{"compound": "triclinic Ti3Nb3Au", "space_group": "P-1, No. 2", "method": "r2SCAN", "states at the Fermi level per eV per atom of its element (Ti 3d)": 1.17, "states at the Fermi level per eV per atom of its element (Nb 4d)": 0.87, "states at the Fermi level per eV per atom of its element (Au 5d)": 0.13}